Computed values

r2SCAN+D3(BJ) predicts that BiSCl [P3m1] (on the lattice of BiSBr) has a lowest zone-centre optic mode frequency (negative when imaginary) of 91.63 cm⁻¹.
MACE-MPA-0 (machine-learned potential) predicts that MnPt$_2$ [No. 71] (remark: not the ground state) has a lowest zone-centre optic mode frequency (negative when imaginary) of 80.57 cm⁻¹.